compound; symmetry; case; method; remark; smallest-magnitude principal value of the ¹³C hyperfine tensor [MHz]; ¹³C hyperfine principal value A2 (intermediate in magnitude) [MHz]; largest-magnitude principal component of the carbon-13 HFC tensor [MHz]; core contribution to A_iso(¹³C) [MHz]
4H-SiC; P6_3mc; molybdenum interstitial (Mo_i), 4H polytype, charge +2, spin 1, about Cs symmetry, nucleus: C with 4 Si at 1.85 to 2.04 Å and 1 Mo at 2.17 Å, 2.17 Å from the atom with the most spin, mean of 2 alike; HSE; the ground state is unsure; -3.52; -4.37; 9.59; -5.34